First-principles data

triclinic C₃₂H₂₈Cl₂CuN₄O₂ [No. 2] by r²SCAN+rVV10 → electron mass (at 9° from a) 4.6 m_e, electron mass (at 17° from [011]) 19 m_e, electron mass (at 19° from [01−1]) 29 m_e